DFT results

La2LuNiAl3Ge2 in Amm2 was studied in r²SCAN, where its mean bond length at the La site for 11-fold coordination equals 3.257 Å.